Calculated properties

Crystal  Symmetry  System  Method  Calculated band gap [eV]
BaGa₂Al₄  Cmmm  -  HSE  0.0
InAl3N4  Amm2  -0.8% uniaxial strain along [100]  GGA-PBEsol  1.9
2H-barium nickelate  -  -  HSE12s  3.5
Ca₂O₂BrCl  C2/m  -  DD-RSH-CAM  7.3